Computed values

Q: What does PBEsol ΔSCF on r²SCAN+rVV10 geometries give for a Ti atom (bonded to 4 Cl, and to 2 O of the surface) of intact adsorbed TiCl4 on clean anatase TiO$_2$(101) surface (at a coverage of 0.86/nm²) (remark: its lab check passed, but had no case like this; less sure for a transition metal in a compound)?
A: The XPS chemical shift of Ti 2p3/2 from the substrate component is -0.04 eV.

Q: What does PBEsol ΔSCF on r²SCAN+rVV10 geometries give for a surface Ti atom (bonded to 5 N, and to Cl of the adsorbate; 0.1 Å below the adsorbate-free surface's top heavy atom; one of 3 alike) beside reacted PCl3 (split into Cl2P (on Ti) and Cl (on Ti)) on pristine TiN (100) facet (at a coverage of 0.86/nm²) (remark: its lab check passed, but had no case like this; other products may be lower)?
A: The XPS chemical shift of Ti 2p3/2 from the substrate component is 0.17 eV.